Computed values

| Compound | Space group | Method | Vibrational free energy (50 K) [meV/atom] | Vibrational free energy (100 K) [meV/atom] | Vibrational free energy (200 K) [meV/atom] | Vibrational free energy (298 K) [meV/atom] | Vibrational free energy (600 K) [meV/atom] | Vibrational free energy (1000 K) [meV/atom] |
|---|---|---|---|---|---|---|---|---|
| Cs2Sb3O(PO4)3 | P-1, triclinic | r²SCAN | 76 | 73 | 59 | 38 | -59 | -242 |